Calculated properties

* Pt4Ni3Ga (I4/mmm), (100) surface, 9.6 Å film: HSE06 (remark: doubtful: it includes the strain energy of another functional's geometry) surface energy 1.8 J m⁻²